Simulation summary

[HSE06] α-Al2O3 (R-3c), Hf_Al–V_Al complex, charge -1, spin 1/2, about C1 symmetry, nucleus: Al with 6 O at 1.88 to 1.94 Å, part of the defect, 3.66 Å from the atom with the most spin: quadrupole coupling eQVzz/h of ²⁷Al = 4.03 MHz, field-gradient asymmetry η = 0.37, net spin on the atom (in its Voronoi cell) = 0.000 electrons
[r2SCAN on HSE06 geometries] wurtzite AlN, Ge_Al–N_i complex, charge -1, spin 1/2, about Cs symmetry, nucleus: Al with 4 N at 1.89 to 1.91 Å, 2.72 Å from the atom with the most spin, mean of 2 alike (remark: this charge is never the stable one): quadrupole coupling eQVzz/h of ²⁷Al = -1.68 MHz, net spin on the atom (in its Voronoi cell) = 0.039 electrons